Computed values

| compound | space group | method | remark | surface-to-bulk band gap ratio (semilocal DFT) [%] |
|---|---|---|---|---|
| AuScS2 | R-3m | derived from a search for surface states (r²SCAN) | - | 100 |
| 4H-CSi | - | derived from a search for surface states (r²SCAN) | may differ on a face or cut of like energy | 48 |
| AlAsO3 | R-3, rhombohedral | derived from a search for surface states (r²SCAN) | - | 100 |
| CaO6Ta2 | Pm-3, cubic | derived from a search for surface states (r²SCAN) | may differ on a face or cut of like energy; the crystal distorts in a learned potential | 93 |
| Sr2MgTeO6 | C2/m | derived from a search for surface states (r²SCAN) | may differ on a face or cut of like energy | 87 |
| scheelite-type CaMoO4 | I41/a, tetragonal | derived from a search for surface states (r²SCAN) | - | 98 |
| Ga7AlO12 | P-1 | derived from a search for surface states (r²SCAN) | - | 96 |
| Ga8O5(BO4)(BO3)3 | Cm | derived from a search for surface states (r²SCAN) | - | 89 |
| HoInS2 | R-3m, rhombohedral | derived from a search for surface states (r²SCAN+rVV10) | 4f levels left out | 100 |
| AcAlO3 | Pm-3m, cubic | derived from a search for surface states (r²SCAN) | may differ on a face or cut of like energy | 98 |
| Ag2GeS4Sr | I222, orthorhombic | derived from a search for surface states (r²SCAN+rVV10) | - | 100 |
| foordite Nb2O6Sn | - | derived from a search for surface states (r²SCAN) | - | 100 |
| CuPt-ordered AlAs2Ga | R3m, rhombohedral | derived from a search for surface states (r²SCAN+rVV10) | may differ on a face or cut of like energy | 87 |
| wurtzite GaP | P63mc, hexagonal | derived from a search for surface states (r²SCAN) | may differ on a face or cut of like energy | 92 |
| PbAlO(BO3) | Pnma | derived from a search for surface states (r²SCAN) | may differ on a face or cut of like energy | 58 |
| zircon-type AsO4Sc | - | derived from a search for surface states (r²SCAN) | - | 91 |
| Cu2Hf3Se8Tl2 | C2/m, monoclinic | derived from a search for surface states (r²SCAN) | a narrow gap among heavy atoms, without spin-orbit coupling | 100 |
| AgBaFTe | P4/nmm, tetragonal | derived from a search for surface states (r²SCAN+rVV10) | - | 85 |
| alpha-AgSbS2 | C2/c | derived from a search for surface states (r²SCAN+rVV10) | may differ on a face or cut of like energy | 100 |
| Cu2CdSiSe4 | Pmn21 | derived from a search for surface states (r²SCAN+rVV10) | - | 100 |
| Cd2GeO4 | Pnma, orthorhombic | derived from a search for surface states (r²SCAN) | - | 97 |
| PrTe2Tl | R-3m, rhombohedral | derived from a search for surface states (r²SCAN+rVV10) | a narrow gap among heavy atoms, without spin-orbit coupling; 4f levels left out | 100 |
| wurtzite-stannite CdCu2GeS4 | - | derived from a search for surface states (r²SCAN) | - | 100 |
| perovskite GeO3Zn | Pnma, orthorhombic | derived from a search for surface states (r²SCAN) | may differ on a face or cut of like energy | 93 |